Calculated properties

Within r2SCAN+D3(BJ), a neutral lithium interstitial in VB$_2$F$_8$ (space group C2/m) (33 atoms per supercell, pure elements as reference) (remark: doubtful) is found to have a formation enthalpy of -0.27 eV.

Within r2SCAN+rVV10, CoCr$_2$Te$_4$ (space group C2/m) (remark: doubtful: it includes the strain energy of another functional's geometry) is found to have a ΔH$_f$ of -0.34 eV atom⁻¹.

Hf2NiSi2 (space group C2/m) was studied in HSEsol, where its theoretical energy band gap equals 0.00 eV.

Within DFT (LDA), the (100) surface of Sc2Zn2Sn (space group P4/mbm) (13.6 Å film) (remark: doubtful: it includes the strain energy of another functional's geometry) is found to have a specific surface energy of 1.46 J/m2.

Within DFT-PBEsol, the (100) surface of SrMnIrP$_2$ (space group I$\bar{4}$m2) (t$_{film}$ = 3.9 Å) is found to have a mean distance to the closest neighbouring atom of 2.418 Å, an extent of the slab's atomic coordinates along the surface normal of 5.083 Å and a shortest interatomic distance of 2.226 Å.

Within vdW-DF3-opt2, Zr$_4$TaC$_4$ (space group I4/m) (remark: doubtful: it includes the strain energy of another functional's geometry) is found to have a ΔH$_f$ of -0.85 eV atom⁻¹.

Within r2SCAN+rVV10, a neutral lithium interstitial in CoC$_6$N$_6$H$_3$ (space group P$\bar{3}$1m) (32 atoms per supercell, pure elements as reference) is found to have a formation enthalpy of -0.85 eV.

Antimony on the copper site in Cu$_3$Sn (space group P6$_3$/mmc) (1-in-18 replacement) was studied in DFT (r2SCAN) (remark: doubtful), where its energy of substitution equals 1.91 eV.